MACE-MPA-0 (machine-learned potential) run on Nb4AsP3 (C2), -1% uniaxial strain along [010] finished: energy relative to the unstrained cell = 1.105 meV/atom, uniaxial stress, positive in tension = -2.212 GPa
r²SCAN run on half-Heusler CuMgSb, ε_biax = -0.75% in the (001) plane finished: density of states within about 0.2 eV of the Fermi level = 0.095 states/eV per atom